Calculated properties

- amorphous In-Ga oxide (In:Ga = 1:2), Ga atom (bonded to 4 O; 3.92 Å from the defect) at an O vacancy (charge 0; the missing O was bonded to 2 In and 2 Ga; nearest metals In at 1.8 Å, Ga at 2.1 Å, Ga at 2.1 Å, In at 2.6 Å and Ga at 3.3 Å): LAK on r²SCAN geometries (remark: such values missed their lab check; a learned potential made the glass; the sign means little, as η is near 1) C_Q(⁷¹Ga) 14.4 MHz
- amorphous gallium-zinc oxide (1:1 Ga:Zn), Ga atom (neighbours O at 1.86, 1.86, 1.88 and 2.04 Å; H at 1.77 Å; nearest metal Ga at 2.79 Å; 1.77 Å from the defect) at an O vacancy holding two H (charge +2; as one H on metal and a hydroxyl; the missing O was bonded to 2 Ga and 1 Zn; nearest metals Ga at 1.7 Å, Ga at 1.9 Å, Zn at 2.3 Å, Zn at 2.7 Å and Ga at 3.4 Å): LAK on r²SCAN geometries (remark: such values missed their lab check; a learned potential made the glass) C_Q(⁷¹Ga) 13.3 MHz, electric field gradient asymmetry parameter 0.84